Simulation summary

With PBEsol + defect scattering theory, we obtain for a substitutional cobalt atom (CoNb) in cubic columbium (Nb) [Im-3m, No. 229] (remark: it's magnetic in only some functionals) a residual resistivity per atomic percent in the dilute limit of 2.48 μΩ cm per at.%.
Calculations on one CH4 molecule in Si27C18O45H54 model of porous organosilicate glass (SiCOH) with two methyls for every three silicon atoms (at the TS, bottleneck of one cell, d(center–nearest atom) = 2.39 Å in the unperturbed host, guest–host d_min = 2.29 Å for H···O) with r²SCAN+rVV10 (remark: the glass is a bond-switching model; a lower path may be missing; the top is approximate, as no saddle converged) yield a molecular Bader charge of -0.01 e, a maximum intramolecular bond distance of 1.093 Å, a displacement of the most displaced atom of the amorphous host of 1.25 Å and a glass strain energy of 0.03 eV.
With HSE06 hybrid DFT, we obtain for a nickel substitutional on hafnium (NiHf) in monoclinic hafnium(IV) oxide (charge 0, spin 1, about C1 symmetry, nucleus: O with 3 Hf at 2.04 to 2.18 Å, 4.02 Å from the atom with the most spin) (remark: the ground state is unsure) a ¹⁷O hyperfine coupling (Axx + Ayy + Azz)/3 of -5.03 MHz, an anisotropic ¹⁷O hyperfine coupling constant b (A∥ = a + 2b) of -3.93 MHz, an oxygen-17 quadrupole coupling constant (QCC) of 1.29 MHz, a η_EFG of 0.81, a Voronoi spin population of the atom of 0.042 electrons and a PAW-sphere s spin population of the atom of 0.002 electrons.
Calculations on a Ga atom (bonded to 4 O at 1.81 to 1.91 Å) (the higher in coupling of 2 such) in a-InGaO (In:Ga = 3:1) (quenched sample no. 2, free of defects) with HSE06 on r²SCAN geometries (remark: such values missed their lab check; a learned potential made the glass) yield a ⁷¹Ga quadrupolar coupling constant C_Q of 20.9 MHz.
Calculations on the monocation [Co(O2)(H2O)5]⁺ in water solution (octahedral, quintet, ligand bound by 1 O; ligand, in any protonation state: peroxide) with ωB97M-V/SMD//B3LYP-D4 with no outer waters (remark: a ligand is largely a radical, so the oxidation state is only formal) yield an orbital energy of the HOMO of -8.764 eV, a LUMO eigenvalue (state may have diffuse character) of 0.017 eV, an implicit-solvent free energy of solvation of -397.5 kJ mol⁻¹ and a μ (center-of-mass origin) of 15.37 D.
Calculations on an O atom (bonded to 1 Si at 1.73 Å and 2 Al at 1.83 to 1.85 Å; 4.2 Å from the defect's centre; 1.3 Å into the amorphous Al2O3 from the interface) at an O vacancy with added H (charge -1; 1.2 Å into the amorphous Al2O3 from the interface) in a stack of a-Al2O3/a-SiO2 stack with PBEsol ΔSCF on HSE06 geometries (remark: atoms' shifts narrowly missed their lab check; one small model of the interface; atoms move off their sites) yield a defect-induced shift in the O 1s binding energy of the same atom of -0.90 eV, an O 1s chemical shift due to initial-state effects, relative to the same atom in the defect-free system of -0.73 eV and a final-state relaxation contribution to the O 1s BE shift vs. the same atom with no defect of -0.17 eV.
With RPBE//r²SCAN+rVV10, we obtain for the reaction Hthd → thd* + H* (by O-H scission; Hthd = 2,2,6,6-tetramethyl-3,5-heptanedione (enol)) on clean tungsten (110) surface (in-plane cell area 1.48 nm²) (remark: r2SCAN+rVV10 missed its lab check on barriers) an activation barrier from the adsorbed state of 0.96 eV and a saddle-point energy relative to the isolated reactants of 1.10 eV.
With r²SCAN-D4//ωB97X-D3(BJ), we obtain for the CF3CH2⁺ (rearranged structure) + OH⁻ ion-pair channel of electron collisions with CF3CH2OH in the gas phase (parent molecule: 2,2,2-trifluoroethanol) (remark: not checked against measurements) a thermodynamic threshold energy at 0 K of 11.17 eV.
Calculations on adsorbed CO on Co/Si-terminated CoSi(100) with RPBE//rev-vdW-DF2 (remark: the same calculation in rev-vdW-DF2 missed its lab check) yield an E_ads (negative if bound) of -1.72 eV and a formation energy E_f with respect to gaseous CH4, H2O and H2 of 1.00 eV.
With r²SCAN + SOC + Boltzmann transport with a constant mean free path, we obtain for hexagonal Au3Sr7 [P63mc, No. 186] (r²SCAN geometry) (remark: the same calculation in r2SCAN missed its lab check) an initial slope dρ_H/dB of the ordinary Hall resistivity for B ∥ a at 295 K (negative if electron-like) of -5.19 ×10⁻¹⁰ m³/C, a low-field ordinary Hall coeff. (295 K, B ∥ c, n-type negative) of 18.1 ×10⁻¹⁰ m³/C and an ordinary Hall effect (OHE) coefficient averaged over orientations at 295 K (weak field, negative for electrons) of 2.56 ×10⁻¹⁰ m³/C.
With rev-vdW-DF2, we obtain for SiHI3 surface species on a NbSi2(10-12) slab with silicon termination (remark: an adsorbate has partly split; some starts fell apart, so it may be short-lived) an adsorption zero-point energy difference, adsorbed minus free state of -0.02 eV, a Bader net charge Q_ads of -0.70 e, a ΔΦ (after minus before adsorption) at one adsorbate per 1.53 nm² of -0.50 eV and a highest harmonic vibrational frequency of the adsorbate of 2057 cm⁻¹.
Calculations on the reaction HCl* → Cl* + H* on Ni/Si-terminated NiSi(010) (axes b < a < c) with optB88-vdW//rev-vdW-DF2 (remark: not checked against measurements) yield a reaction energy with each species adsorbed separately of -1.58 eV.
With scalar-relativistic r²SCAN, we obtain for an isolated pair of neutral Ar and Ga atoms (lowest electronic state found, the interaction energy over the bare nuclei's repulsion) (remark: not checked against measurements) a V(r)/[Z₁Z₂e²/(4πε₀r)] at a separation of 1.8 Å of 0.000976, a V(r)/[Z₁Z₂e²/(4πε₀r)] at a separation of 2 Å of 0.000542, a V(r)/[Z₁Z₂e²/(4πε₀r)] at a separation of 2.2 Å of 0.000299, a V(r)/[Z₁Z₂e²/(4πε₀r)] at a separation of 2.4 Å of 0.000161, a V(r)/[Z₁Z₂e²/(4πε₀r)] at a separation of 2.6 Å of 8.14e-05 and a V(r)/[Z₁Z₂e²/(4πε₀r)] at a separation of 2.8 Å of 3.7e-05.
With RPBE on rescaled rev-vdW-DF2 geometries, we obtain for the PtSi(011) slab with one P atom substituted at the Pt site 4.0 Å below its Si-terminated surface (cell edges b₀ < a₀ < c₀) (remark: the same calculation in rev-vdW-DF2 missed its lab check on pure metals) a P-on-Pt defect formation energy E_f (chemical potentials: gas-phase PH3 − 3/2 H2 for P, elemental solid for Pt) of 2.71 eV.
Calculations on the gas-phase dissociative electron attachment e⁻ + BCl(OiPr) → BCl + OiPr⁻ with CCSD(T)//ωB97X-D3(BJ) (remark: not checked against measurements) yield a thermodynamic threshold energy at 0 K of 2.30 eV.
With HSE06-D3(BJ)//r²SCAN+rVV10, we obtain for the reaction Ru(acac)2(CO)2 → Ru(acac)(CO)2* + acac* (Ru(acac)2(CO)2 = bis(acetylacetonato)dicarbonylruthenium) on W native oxide, modeled as a-WO3 with 4.1 OH/nm² (in-plane cell area 1.46 nm²) (remark: r2SCAN+rVV10 missed its lab check on barriers; one patch of a glass that a learned potential made) an activation barrier from the adsorbed state of 2.19 eV and a saddle-point energy relative to the isolated reactants of 0.93 eV.
Calculations on an O atom (bonded to 1 Ga and 3 Zn; 3.76 Å from the defect) at an O vacancy (charge +2; the missing O was bonded to 1 In, 1 Ga and 1 Zn; nearest metals Ga at 2.2 Å, In at 2.3 Å, Zn at 2.3 Å, Zn at 2.7 Å and Zn at 3.2 Å) in amorphous InGaZnO4 quenched at 3 K/ps with r2SCAN meta-GGA (remark: such values missed their lab check; a learned potential made the glass) yield a nuclear quadrupole coupling constant C_Q of ¹⁷O of -3.31 MHz and a quadrupolar asymmetry of 0.70.
Calculations on the sublimation 1/2 Mg2(thd)2(dmamp)2(s) → MgC17H33NO3(g) (molecular crystal, sp. gr. P-1, Z(primitive) = 1) with r²SCAN-D4//rev-vdW-DF2 (remark: the same calculation in rev-vdW-DF2 missed its lab check on differences between like compounds) yield a ΔE_sub (static, no vibrations) of 201.6 kJ mol⁻¹ and a heat of sublimation at 298 K (approximated as static energy − 2RT) of 196.6 kJ mol⁻¹.
With r2SCAN meta-GGA, we obtain for a Zn atom (bonded to 3 O; to 4 O without the defect; 3.48 Å from the defect) at interstitial H (charge -1; as a hydroxyl; nearest metals In at 2.5 Å, Zn at 2.5 Å, In at 2.9 Å, Zn at 3.0 Å and In at 3.2 Å) in amorphous 2:2:1 indium-gallium-zinc oxide (remark: not checked against measurements; a learned potential made the glass; metals trap two of the electrons, and in HSE06 such forms are almost never as stable as charge +1; includes a lasting rearrangement of the glass; without the cell's charged background, about 0.2 eV higher per unit of positive charge; with the core hole its sign may differ) an initial-state chemical shift of the Zn 1s binding energy from its mean in the defect-free film of 0.33 eV and an initial-state Zn 1s core-level shift (CLS) from the same atom's binding energy in the pristine structure of 0.58 eV.
Calculations on one argon atom on suspended monolayer 1H-WS2 with a single top-side sulfur vacancy (in its physisorption well on the upper side) with r²SCAN+rVV10 yield a height above the sheet's mid-plane of 4.07 Å, a lateral distance from the defect center of 0.03 Å, a q_Bader(Ar) of -0.01 e, a minimum guest-to-sheet argon–tungsten distance r_min of 4.41 Å, a minimum guest-to-sheet argon–sulfur distance r_min of 3.91 Å and a greatest distance by which a membrane atom is displaced of 0.01 Å.
With RPBE on rescaled rev-vdW-DF2 geometries, we obtain for the δ-Ni2Si(100) slab in which one Ni atom 0.7 Å below the Ni-terminated surface is replaced by Ta (cell edges b₀ < a₀ < c₀) (remark: the same calculation in rev-vdW-DF2 missed its lab check on pure metals; a host atom moved far off its site; reference state: a whole plane shifted sideways, so it may depend on the slab's size) a segregation energy ΔE_seg referenced to a like site 3.8 Å beneath the surface (negative values favour this site) of 0.10 eV.
With one-shot HSE06 on r²SCAN+rVV10 orbitals and geometries, we obtain for a freestanding ZrO2 membrane with (100) faces and 5 cation layers, derived from the tetragonal P42/nmc polymorph (Miller indices referred to a 3.6 × 3.6 × 5.2 Å cell, clean surface) (remark: not checked against measurements; the k-mesh can miss a band edge) a mean electron affinity χ of the two faces, referenced to the bulk conduction band minimum of 0.99 eV.
With r²SCAN on PBEsol geometries, we obtain for randomly placed P atoms on Al sites in Al [Fm-3m] (2.9 per 100 lattice sites) an approximate relative contribution of aluminum to the PDOS at EF of 95 % and an approximate relative contribution of phosphorus to the PDOS at EF of 5 %.
With r2SCAN meta-GGA, we obtain for grain-boundary Mg in fcc Cu (Σ17 symmetric tilt, (410) plane, [001] axis) (1 solute atom per 0.79 nm²) (remark: only its sign was checked against measurements) a solute-induced change in the work of separation per solute atom in the Rice-Wang model, lowest-energy site on either fracture surface (negative = embrittling) of 0.08 eV and a work of separation with solute minus that without, per area (solute at the most stable site of either fracture surface) of 0.02 J/m2.
With r2SCAN meta-GGA, we obtain for an O atom (bonded to 3 In and 1 Ga; 3.31 Å from the defect) at interstitial H (charge +1; as a hydroxyl; nearest metals Ga at 2.6 Å, In at 2.6 Å, In at 2.6 Å, In at 3.0 Å and Zn at 3.2 Å) in amorphous 3:1:1 indium-gallium-zinc oxide (remark: not checked against measurements; a learned potential made the glass; without the cell's charged background, about 0.2 eV higher per unit of positive charge; with the core hole its sign may differ) an initial-state chemical shift of the O 1s binding energy from its mean in the defect-free film of 0.60 eV and an initial-state O 1s core-level shift (CLS) from the same atom's binding energy in the pristine structure of 0.30 eV.
Calculations on gaseous HF (name: hydrogen fluoride) with B2GP-PLYP-D3(BJ)//ωB97X-D3(BJ) (remark: not checked against measurements) yield a first adiabatic ionization energy of 15.92 eV.
Calculations on aqueous-phase Si–Br cleavage through HF attack on a SiH2(SiH3)–Br cluster representing silicon after halogen etching (plus 3 explicit H2O, etchant conc. 1 M, proceeding associatively) with PBE0-D3(BJ)/SMD//B3LYP-D4 (remark: this method missed its lab check) yield a ΔGRC relative to isolated reactants (T = 25 °C) of 31.7 kJ mol⁻¹, a Gibbs free energy of the intermediate (adduct) relative to the separated reactants at 25 °C of 4.0 kJ mol⁻¹ and a ΔG of the product complex vs. separated reactants (25 °C) of -15.5 kJ mol⁻¹.
Calculations on an ordered monolayer of the phosphonic acid C6H2F5O3P (R-PO(OH)2 → RPO3H* + H*, R = pentafluorophenyl, H* on a surface anion) on uncoated Cu2O(111) substrate (surface density 3.23 molecules per nm², 2 in each cell) with r²SCAN+rVV10 on rev-vdW-DF2 geometries (remark: not checked against measurements; a non-stoichiometric surface may be more stable; includes a rearrangement of the surface) yield an average reaction energy per adsorbate (uncoated surface and gas as reference, negative = favourable) of -2.95 eV.
Calculations on S-covered Ni(111) at a coverage of 9.6 S atoms/nm², starting from the clean surface (0.62 nm² slab cell) with r²SCAN+rVV10 (remark: a rebuilt layer, which a real surface needn't reach; its electronic state is in doubt) yield a back bonds broken per computational cell of 14.
With PBE0-D3(BJ)/SMD//B3LYP-D4, we obtain for water attack facilitated by H2SO4(aq) on the SiN_x model cluster Si(NH2)2F-NHSiH3 with rupture of the Si–N bond (3 additional explicit water molecules, 1 M preassociated etchant, associative pathway) (remark: this method missed its lab check) a ΔGRC relative to isolated reactants (T = 25 °C) of -5.8 kJ mol⁻¹, a Gibbs free energy at 25 °C of adduct intermediate Int1 referenced to the infinitely separated reactants of -37.0 kJ mol⁻¹, a G_rel of the 2nd TS (2 H transfers, T = 25 °C, zero at isolated reactants) of -28.2 kJ mol⁻¹, a Gibbs free energy of the second intermediate (adduct) relative to the separated reactants at 25 °C of -61.0 kJ mol⁻¹, a TS3 free energy referenced to the free reactants (Si-O bond making, 25 °C) of -46.1 kJ mol⁻¹ and a relative Gibbs energy of intermediate 3 (adduct, 25 °C, separated reactants = 0) of -66.3 kJ mol⁻¹.
With RPBE//rev-vdW-DF2, we obtain for Sc5Cl8 [C2/m] (remark: not checked against measurements; has imaginary modes; open d shells are described poorly without a U) a harmonic-phonon reaction enthalpy for formation from solid Sc and Cl2 gas (298 K, 1 bar) of -1.695 eV atom⁻¹.
Calculations on the gas-phase dissociative ionization e⁻ + [AlH3]2 → AlH3⁺ + AlH3 + 2 e⁻ with B2GP-PLYP-D3(BJ)//ωB97X-D3(BJ) (remark: not checked against measurements) yield a thermodynamic threshold energy at 0 K of 11.76 eV.